Calculated properties

rhombohedral C1 O1 Ti2 [R3m]; PET-OMAD-S (machine-learned potential); K_0 229 GPa
monoclinic O7 Sn2 Ti2 [C2/m]; DFT (r2SCAN); K_0 108 GPa
cubic Al1 Au6 Mg1 [Fm-3m]; hybrid DFT (HSE06); K_0 132 GPa
half-Heusler HfIrBi; DFT (PBEsol); K_0 153 GPa